DFT results

According to SevenNet-0 (machine-learned potential), a (11-20)-oriented surface of Co2NiCu3 (No. 156) (thickness t = 7.4 Å) has a surface energy per unit area of 1.8 J m⁻².
According to MACE-MPA-0 (machine-learned potential), LaIrRhO6 (No. 149) (remark: not the ground state) has a heat of formation of -1.7 eV/atom.
According to PBEsol, a neutral indium-on-iron antisite defect in TaFe4In (No. 216) (24-atom supercell, elemental reference states) has a formation energy E_f of 2.0 eV.
According to r2SCAN, a (1 0 0)-oriented surface of LaNiGe (No. 129) (thickness t = 6.3 Å) has an average distance from each atom to its closest neighbor of 2.552 Å, an extent of the slab's atomic coordinates along the surface normal of 4.535 Å and a min. internuclear distance of 2.384 Å.